Simulation summary

the (100) Ag₂TeI₄ surface [I4/m, tetragonal] (t_film = 12.0 Å) was studied in HSEsol, where its electron affinity equals 4.89 eV.
Within WC, the (100) BiLaO₂Te surface [I4mm, tetragonal] (t_film = 8.1 Å) is found to have an electron affinity of 2.51 eV.